Calculated properties

gas-phase dissociative ionization e⁻ + Si(OH)(OEt)2 → Si(OH)(OEt) + OEt⁺ (rearranged) + 2 e⁻ by r2SCAN-D4//ωB97X-D3(BJ) (remark: not checked against measurements) → thermochemical threshold energy at 0 K 9.32 eV